Calculated properties

Q: What does HSE06 give for chromium at the silicon position (Cr_Si) in zinc-blende SiGe (an ordered alloy, charge -1, spin 3/2, about C3v symmetry, nucleus: Ge with 4 Si at 2.40 to 2.41 Å, 6.06 Å from the atom with the most spin, mean of 6 alike) (remark: may be spin-contaminated; the isotropic part lacks core polarization)?
A: The isotropic ⁷³Ge hyperfine constant is 1.76 MHz and the ⁷³Ge anisotropic hf coupling A_aniso (A∥ = A_iso + 2A_aniso) is 0.31 MHz.

Q: What does rev-vdW-DF2 give for an ordered monolayer of the aminosilane C8H21NSi (O-H* + R-SiMe2(NMe2) → O-SiMe2R* + HNMe2, R = butyl) on hydroxylated α-phase Al2O3 (1-102) bearing 4.1/nm² terminal OH and 4.1/nm² bridging OH (coverage 2.74 molecules nm⁻², 2 per surface cell)?
A: The total number of gauche linkages in the tails is 0 per cell, the average number of bonds anchoring the adsorbate to the surface is 1 per molecule and the mean bond length between adsorbate Si and surface O is 1.66 angstrom.

Task: estimate the PBE0-D3(BJ)/SMD//B3LYP-D4 result for the acidic hydrolysis of Ge(OH)3-OH at the Ge-O bond by H3O⁺ in aqueous solution (3 extra explicit H2O, [etchant] = 1 M, associative pathway) (remark: this method missed its lab check; the change with temperature is unreliable; probably too high, as the hydronium must stay beside the bond).
Answer: log10 of the per-bond transition state theory rate in s⁻¹ at 80 °C in 1 M etchant 4.4 and log10 of the per-bond transition state theory rate in s⁻¹ at 160 °C in 1 M etchant 4.0

Q: What does RPBE//r2SCAN+rVV10 give for the etch step CH2F2(g) → CH2F (on 1 P) + F (on 1 Ga) (CH2F2 breaking its C-F bond) on clean GaP(110) surface (periodic surface cell, 1.25 nm² in area) (remark: not checked against measurements)?
A: The E_ads of the reactant prior to reaction (more negative = stronger binding) is 0.10 eV and the reaction energy relative to the separated reactants is -0.68 eV.

Q: What does r2SCAN+rVV10 give for the reaction N2(g) → N2* (addition to dangling bonds; one N atom bonds to each site) at two top atoms that face each other across a trough (bare Si and bare C) on otherwise H-covered 4H-SiC(11-20) (1.07 nm² cell)?
A: The d(N-Si) of the new bond, product is 1.82 angstrom and the d(N-C) of the new bond, product is 1.58 angstrom.

Task: estimate the RPBE at r2SCAN's lattice result for a sodium–aluminum defect pair (Na_Zn–Al_Zn) in wurtzite ZnO [P63mc] (charge 0, C1 symmetry, local vibrational mode: the 2nd highest of 7, mainly a stretch of O-Al) (remark: its lab check passed, but had no case like this).
Answer: ν_harm 693 cm⁻¹

Q: What does ωB97M-V/SMD//B3LYP-D4 give for TS-2 of aqueous HF2⁻ attack, with NH4⁺, cleaving the Si–Ge bond in SiH2(OH)-GeH3, a SiGe cluster model (3 further explicit waters, etchant at 1 mol/L, its parts already together, associative path; at this point: Si-Ge breaks)?
A: The Si–Ge(leaving group) Wiberg bond index is 0.15, the IAO charge on the central Si atom is 1.40 e and the leaving-germanium IAO charge is -0.39 e.

Q: What does r²SCAN give for Mg replacing Ru at the coincidence interface of RuAl(110) with O-terminated α-quartz SiO2(0001) (solute replacing Ru, d = 0.2 Å from the interface plane, solute density 1/1.26 nm⁻², coincidence cell 10:6, twist 0°, ε(SiO2) = 1.1%, -1%) (remark: not checked against measurements; an idealized interface, with no sites tried inside the SiO2; the partner has distorted; may not be fully relaxed; the host has moments that may be an artifact; the interface was relaxed in a higher electronic state)?
A: The segregation energy relative to a substitutional site in bulk RuAl (negative = favorable segregation) is -3.18 eV.

Q: What does r2SCAN+rVV10 give for a wurtzite-phase AlN(0001) film with top and bottom WSi2(110) electrodes shorted together (8 cation planes thick, tetragonal WSi2 strained to fit the film, abrupt single-domain model, polarized from bottom to top, with one N vacancy in the outermost layer at the top interface, one per 75 Å², neutral cell, planes counted from the interface that the polarization points away from) (remark: not checked against measurements; an electrode reconstructed)?
A: The polar cation–anion off-centring along the film normal in cation layer 7 is 0.59 angstrom and the polar cation–anion off-centring along the film normal in cation layer 8 is 0.64 angstrom.

Task: estimate the rev-vdW-DF2 result for MoH2Cp2 adsorbed on Mo(110) precovered with 11.4 O per nm² (slab area 1.75 × 10⁻¹⁴ cm² per cell) (remark: this method missed its lab check on clean surfaces; an adsorbate's ring lies on the surface, and has nearly left its metal; an adsorbed state may be short-lived; it may split as it lands; the layer has a lower arrangement that the search missed).
Answer: ΔE_ads relative to the clean surface (positive = weaker adsorption) 2.29 eV

Q: What does transition-state theory on r2SCAN+rVV10 give for the reaction Nb-O + H2 → Nb-H + H-O of one molecule with one Nb-O bond in a-Nb2O5 (attack on Nb bonded to 6 O, cleaving one typical 1.86 Å bond to O that bridges 2 Nb at 145°) (remark: not checked against measurements; a learned potential made the glass; other bonds change too; reducing the cations instead may be far more favourable; the attacked bond doesn't fully break; no tunnelling or back reaction)?
A: The log10 of the frequency factor in s⁻¹ at 25 °C, zero-point term included is 12.7, the log10 of the frequency factor in s⁻¹ at 400 °C, zero-point term included is 12.3 and the log10 of the frequency factor in s⁻¹ at 900 °C, zero-point term included is 12.1.

Q: What does B2GP-PLYP-D3(BJ)//ωB97X-D3(BJ) give for the gas-phase dissociative ionization e⁻ + Nb(tBu)F4 → Nb(tBu)F3 + F⁺ + 2 e⁻ (remark: not checked against measurements)?
A: The thermodynamic threshold energy at 0 K is 22.72 eV.

Q: What does r2SCAN + Landauer transport give for Mg at the Σ11 (113)[1-10] symmetric tilt grain boundary in fcc Al (substituting for Al, 2.52 solute atoms per nm²) (remark: this method missed its lab check on pure metals' clean boundaries; may not be converged)?
A: The increase in resistance-area product over the clean boundary is 0.040 fΩ m², the resistance–area product (RA) is 0.387 fΩ m², the mean electron reflection probability is 35.7 % and the Landauer G/A is 0.9242 ×10¹⁵ S/m².

Q: What does LAK on r2SCAN geometries give for an O atom (bonded to 2 Ga and 2 Zn at 1.88 to 2.11 Å) in a-GaZnO (Ga:Zn = 2:1) (sample 6, generated by quenching, no defect introduced) (remark: such values missed their lab check; a learned potential made the glass)?
A: The ¹⁷O QCC (C_Q) is 1.99 MHz.

Task: estimate the HISS result for Cl on O's site in Cu2O [Pn-3m] (net spin 1 μB at charge 0 and 0 μB at charge -1, in a metastable form at charge -1) (remark: it has rearranged away from the named sites; one charge is never the lowest (negative U); such values missed their lab check).
Answer: full width at half maximum of the emission band at 0 K for electron capture at charge 0 0.19 eV and emission linewidth at 0 K for hole capture by the -1 charge state 0.18 eV

Q: What does HISS give for an O dangling bond (backed by one Si) near the interface of amorphous SiO2 on monolayer MoS2 (0.7 Å from interface 2 on the amorphous SiO2 side) (remark: one site in one model; a metastable level in HSE06; includes a wider rearrangement of the stack; the defect moves or rebonds away from this site; the same calculation in HSE06 missed its lab check)?
A: The (+1/0) charge transition level above the VBM of monolayer MoS2 is 1.23 eV and the (0/-1) charge transition level above the VBM of monolayer MoS2 is 0.55 eV.

Task: estimate the HSE06-D3(BJ)//r2SCAN+rVV10 result for the reaction N-SiH3* + N2H4 → N-SiH2(NHNH2)* + H2 (co-reactant's ligand exchange; following N-H* + SiH3(NiPr2) → N-SiH3* + HNiPr2; the grafted Si is bonded to one NH of the surface) on β-Si3N4(0001) with 6.0 NH2 and 6.0 NH per nm² (1.50 nm² cell).
Answer: calculated band gap of the thin slab before the reaction step (surface states included) 4.34 eV, highest occupied orbital energy E_HOMO of the unreacted slab (vacuum level at zero) -5.15 eV, vacuum-referenced LUMO level of the slab prior to the reaction -0.81 eV, calculated band gap of the thin slab after the reaction step (surface states included, any gas-phase product removed) 4.36 eV, energy of the slab's highest occupied state with respect to vacuum after reaction and desorption of any gaseous byproduct -5.21 eV and slab LUMO energy relative to vacuum after the reaction step (any gaseous product removed) -0.85 eV

Q: What does r²SCAN give for a chlorine–carbon defect pair (Cl_S–C_S) in 2H-MoS2 [P63/mmc] (2H polytype, at the measured lattice, charge 0, C3v symmetry, atom: the defect's C, with 3 Mo as neighbours)?
A: The Einstein frequency along the stiffest axis (all other atoms fixed) is 596 cm⁻¹, the Einstein wavenumber along the intermediate principal axis (all other atoms fixed) is 590 cm⁻¹ and the lowest principal Einstein frequency of the atom with the rest of the lattice held fixed is 568 cm⁻¹.

Q: What does r²SCAN give for Pca2_1 Hf0.5Zr0.5O2:Mg with 3.12% Mg on the cation sublattice and 1.56% compensating plus 1.56% uncompensated V_O on the O sublattice (zero stress, single Zr16Hf15MgO62 SQS, homogeneous polarization switching via the tetragonal phase) (remark: not checked against measurements)?
A: The switching barrier E_b is 51.4 meV per formula unit, the energy difference between the reversed and initial states at fixed dopant positions is 13.8 meV per formula unit and the spontaneous polarisation along c, taken as half the switched charge is 48.3 μC/cm2.

Task: estimate the DD-PBE0 on HSE06 geometries result for S on Ge's site next to Si on Ge's site in diamond-cubic Ge [Fd-3m] (at the measured lattice, charge +1, spin 1/2, about Cs symmetry, nucleus: Ge with 4 Ge at 2.44 to 2.45 Å, 6.09 Å from the atom with the most spin).
Answer: spin density integrated over the atom's Voronoi cell 0.024 electrons

Q: What does HISS + one-dimensional multiphonon theory with HSE06 coupling give for Zn on Si's site next to interstitial F in diamond cubic Si [Fd-3m] (net spin 2 μB at charge +1 and 1 μB at charge 0) (remark: the spin is unsure; from an extrapolated curve; such values missed their lab check badly, and real capture can be far faster)?
A: The direct multiphonon hole capture cross-section at 300 K, charge state 0 is 4.1e-14 cm².

Q: What does HSE06 on r2SCAN geometries give for an In atom (bonded to 5 O; 2.68 Å from the defect) at two interstitial H from a split H2 (charge 0; as one H on metal and a hydroxyl; the metals nearest to either H are Zn at 1.7 Å, Zn at 1.8 Å, Ga at 2.3 Å, Zn at 2.5 Å and In at 2.7 Å) in In-Ga-Zn oxide (amorphous, 1:3:6 metal atomic ratio) (remark: such values missed their lab check, which had only other elements; a learned potential made the glass)?
A: The C_Q(¹¹⁵In) is -206 MHz.

Task: estimate the r2SCAN on r2SCAN+rVV10 geometries result for a surface O atom (bonded to H and 3 Hf; 3.5 Å below the adsorbate-free surface's top heavy atom) beside reacted HCOOH (split into CHO2 (on Hf) and H (on O)) on amorphous HfO2 with 6.7 F per nm² (coverage 0.84 per nm²) (remark: one small patch, and a learned potential made the glass; the surface is metastable, as it has a lower form; other products may be lower).
Answer: Bader atomic charge q(O) in the electronic ground state -1.35 e and Bader charge on core-ionised O, counting the hole's positive charge -0.88 e

Task: estimate the optB86b-vdW result for a bilayer of GaSe-type Ga2SSe (S-Ga-Ga-Se from the bottom) on ZrS2 in AbC BaaB stacking (stacking listed bottom to top, anions in uppercase, layers strained to a common in-plane lattice constant) (remark: not checked against measurements; sensitive to the choice of valence shells).
Answer: energy relative to AbC AccA stacking 11.24 meV per unit cell and van der Waals gap (distance between facing atomic planes) 3.077 angstrom

Q: What does ωB97M-V/SMD//B3LYP-D4 give for the second transition state in the aqueous cleavage of the Si-N bond of Si(NHSiH3)(NH2)2-NHSiH3 (a silicon nitride cluster model) by OH⁻ with N(CH3)4⁺ (3 further explicit waters, etchant at 1 mol/L, its parts already together, associative path; at this point: H transfer)?
A: The Si–N(leaving group) Wiberg bond index is 0.70, the IAO charge on the central Si atom is 1.70 e and the leaving-nitrogen IAO charge is -1.17 e.

Task: estimate the LC-ωPBE-D3(BJ)/SMD//B3LYP-D4 result for ScF2(H2O)–OSc(OH)2(H2O) + H3O⁺(aq) (Sc–O acid hydrolysis, Sc2O3 cluster model) (3 additional explicit water molecules, 1 M etchant, hydrolysis) (remark: this method missed its lab check; the metal has fewer neighbors than in many solids, so may react far more easily than its film; the metal may hold too few waters; ωB97M-V's barriers on metals are below measured ones; forms with a further bridge, which can be much lower, were left out).
Answer: activation free energy at 25 °C (largest rise from the reactants or any earlier minimum) 47.6 kJ mol⁻¹ and log10 of the per-bond transition state theory rate in s⁻¹ at 25 °C in 1 M etchant 4.5

Q: What does HSE06 on r2SCAN geometries give for a Zn atom (bonded to 4 O; 2.76 Å from the defect) at interstitial H (charge -1; as H on metal; nearest metals Ga at 1.6 Å, Zn at 2.2 Å, Zn at 2.8 Å, Ga at 2.9 Å and Ga at 3.0 Å) in a-GaZnO (Ga:Zn = 5:1) (remark: such values missed their lab check; a learned potential made the glass; usually not the lowest form at this charge)?
A: The ⁶⁷Zn quadrupolar coupling constant C_Q is 21.3 MHz.

Task: estimate the optB86b-vdW on r2SCAN geometries result for vacancy-mediated gallium diffusion in HfC [Fm-3m] (substitutional on the C site, paired with V_C) (remark: not checked against measurements; activation energies built on it missed their lab check).
Answer: 3D migration barrier 3.28 eV and highest transition-state energy among the impurity hops, referenced to the ground-state impurity–vacancy complex 2.38 eV

Q: What does HSE06 give for a Ga dangling bond (backed by three As) with Si in place of the Ga near the interface of Al2O3 on In0.5Ga0.5As(110) (1.1 Å below interface 1 on the In0.5Ga0.5As side, top Al2O3/In0.5Ga0.5As(110) interface) (remark: one site in one model)?
A: The integrated spin density in charge state +1 is 1 μB, the shortest bond length of the Si atom, to As, charge state +1 is 2.344 angstrom, the q_IAO(Si), charge state +1 is 0.18 e and the largest atomic Hirshfeld spin population, on Si, charge state +1 is 0.47 μB.

Q: What does rev-vdW-DF2 give for the band of the bend of CH bonded to two C and Ru (mixed with the skeletal bend at Ru bonded to 10 C; skeletal bend at CH bonded to two C and two Ru; the 6th highest in wavenumber of 6 such; one mode per cell) at the reacting site after the step RuCp2 → C10H9Ru* + H* (RuCp2 dissociates at a C-H bond of a ring) on Ru(0001) (clean) (computational cell 1.0 nm² in area) (remark: not checked against measurements; the product may have lower forms)?
A: The IR intensity per cell with the field normal to the surface is 0.0 km/mol.

Task: estimate the PBEsol result for the B step (close-packed, with a triangular microfacet) on the (111) surface of Pt [Fm-3m] (unreconstructed, one layer high, from the vicinal (331) surface with terraces 5.6 Å wide).
Answer: reduction in step energy per period due to relaxation 205 meV, number of extra broken bonds per step period relative to the terraces (3.32 Å cutoff) 2, repeat distance along the step 2.77 angstrom and height difference between adjacent terraces 2.26 angstrom

Task: estimate the ωB97M-V/SMD//B3LYP-D4 result for Ge(SiH3)2(OH)–SiH3 + H3O⁺(aq) (Ge–Si acid hydrolysis, SiGe cluster model) (3 more waters included explicitly, 1 mol dm⁻³ etchant, proceeds directly with no adduct) (remark: this method missed its lab check; probably too high, as the hydronium must stay beside the bond; ωB97M-V's barriers for Ge and SiGe are far above those from measured etch rates).
Answer: activation free energy at 25 °C (largest rise from the reactants or any earlier minimum) 181.1 kJ mol⁻¹, log10 of the per-bond transition state theory rate in s⁻¹ at 25 °C in 1 M etchant -18.9 and dilute-limit log k at 25 °C (k = second-order Eyring rate constant per bond in M⁻¹ s⁻¹) -18.9